reaction BC* → B* + C* on Al/Co-terminated CoAl(110) / RPBE//rev-vdW-DF2 (remark: the saddle has no imaginary mode on a rigid slab) / transition-state energy relative to the adsorbed reactant 1.13 eV
InGaZnO$_4$ (amorphous, quench rate = 270 K/ps), O atom (bonded to 2 In and 2 Zn; 3.78 Å from the defect) at interstitial H (charge -1; as H on metal; nearest metals In at 1.8 Å, Zn at 2.0 Å, Zn at 2.5 Å, Ga at 3.2 Å and Zn at 3.2 Å) / LAK on r2SCAN geometries (remark: such values missed their lab check; a learned potential made the glass; usually not the lowest form at this charge; includes a lasting rearrangement of the glass) / ¹⁷O quadrupolar coupling constant C_Q 4.16 MHz
bilayer of WSSe (Se-W-S from the bottom) on MoSSe (S-Mo-Se from the bottom) in AbA BaB stacking, stacking order: bottom → top, anions: uppercase, in-plane lattices: strained to match / HSE06 on r2SCAN+rVV10 geometries (remark: not checked against measurements) / calculated E$_g$ 1.76 eV
aqueous [Fe(CH3N5)(OH)2(H2O)3]⁺, distorted octahedral, sextet, ligand bound by 1 ring N, protonated at ring N; ligand, in any protonation state: 5-aminotetrazolate / B3LYP-D4/C-PCM with no outer waters / oxygen–hydrogen bond length for the most positive hydrogen 0.972 angstrom / zero-point energy correction 431.6 kJ/mol / coordination number of Fe 6